Simulation summary

According to PBEsol, the band of the bend of SiH bonded to two N and O (the lower in wavenumber of 2 such; one mode per cell) at the reacting site after the step O-SiMe3* + SiH(NMe2)3 → O-SiH(NMe2)2* + SiMe3(NMe2) (earlier: SiMe3(NMe2) binds at O-H and loses NMe2 as HNMe2) on (101) surface of α-cristobalite SiO2 with 4.9 Q³ silanols/nm² (cell covering 1.6 square nanometres) (remark: not checked against measurements; the product may have lower forms; rough, from few k-points) has an absolute IR intensity A per cell (E ∥ surface, both directions summed) of 24 km/mol.